Simulation summary

With TASK, we obtain for zinc substituting for silicon near the interface of amorphous SiO<sub>2</sub> on amorphous InGaZnO<sub>4</sub> (distance to interface 2 = 5.7 Å, in a-SiO<sub>2</sub>, O coordination number 4) (remark: one site in one model; includes a wider rearrangement of the stack; involves a charge at which the stack's own anions bond to each other; the same calculation in HSE06 missed its lab check) a transition level above valence band of amorphous InGaZnO4 (0/-2) of 0.78 eV.